At the r2SCAN+rVV10 with HSE06 band edges level, a Mg-on-Sr antisite in MgSr2Sb2 [Cmc2_1, orthorhombic] (Wyckoff site 4a, (x, y, z) = (0, 0.03, 0), atomic chemical potentials minimizing the defect formation energy) shows a formation energy with the Fermi level at midgap of 0.85 eV.
According to HSE, the Al vacancy in AlGa3N4 [P-43m, cubic] has a transition level ε(-2/-3) measured from the VBM of 2.73 eV and a transition level ε(-2/-3) measured down from the CBM of 0.90 eV.
According to r²SCAN, the (010) surface of YScAu6 [Pmm2] (ending in half a plane of ScAu over 2 Au) has a Δz of surface Sc (positive away from the slab center) of -0.46 Å and a Δz of surface Au (positive away from the slab center) of -0.11 Å.
According to r2SCAN+rVV10 with HSE06 band edges, a native S interstitial in Sr4SeS3 [C2/m, monoclinic] has a transition level ε(+1/0) measured from the VBM of 0.45 eV, a donor ionization energy (+1/0) of 2.83 eV, a transition level ε(0/-2) measured from the VBM of 3.04 eV and a transition level ε(0/-2) measured down from the CBM of 0.23 eV.